DFT results

Calculations on the reaction Hf-O + NH3 → Hf-NH2 + H-O of one molecule with one Hf-O bond in HfO$_{2}$ glass (for one representative 2.04 Å Hf–O bond, attacked Hf coordinated by 6 O, leaving O by 3 Hf, at 103° and 140° to the breaking bond) with transition-state theory on r2SCAN+rVV10 (remark: not checked against measurements; a learned potential made the glass; other bonds change too; may be several orders of magnitude too high; the search is unsure in glasses with a metal; the attacked bond doesn't fully break; counted from a lower form of the glass; no tunnelling or back reaction) yield a log₁₀ of the pseudo-first-order rate constant per bond in s⁻¹, in equilibrium with gas at 1 bar and 25 °C of -40.7.
With transition-state theory on r2SCAN+rVV10, we obtain for the reaction Si-Si + H2 → Si-H + H-Si of one molecule with one Si-Si bond in a-Si:H (10% H, H$_{12}$Si$_{108}$ cell) (at one 2.43 Å bond picked for a low product, with the attacked Si bonded to 4 Si, and the leaving Si to 4 Si at angles of 62°, 91° and 119° to the bond) (remark: not checked against measurements; a learned potential made the glass; some cells of the glass have a lower form; may be several orders of magnitude too high; the highest of 2 saddles; a higher saddle may lie on the way; no tunnelling or back reaction) a log₁₀ of the pseudo-first-order rate constant per bond in s⁻¹, in equilibrium with gas at 1 bar and 25 °C of -16.3.